Computed values

Crystal; Space group; Functional; Remark; Highest phonon wavenumber at q = 0 (without LO–TO splitting) [cm⁻¹]
Ca2ZrTiO6; R3m; SevenNet-0 (machine-learned potential); without LO-TO splitting; 836